strontium hafnate (SrHfO<sub>3</sub>) (space group R-3c) | HSE06 | calculated band gap: 5.75 eV; vs expt.: SrHfO3 (cubic perovskite, Pm-3m): band gap = 6.1 eV
Bi1 In2 Ni2 Sb1 (space group P-4m2) | SOGGA | calculated band gap: 0.00 eV
In3Al2P4Bi (space group R3m) | PBEsol | calculated band gap: 0.00 eV
Sc1 Si1 Ti1 (space group P4/nmm) | WC | calculated band gap: 0.00 eV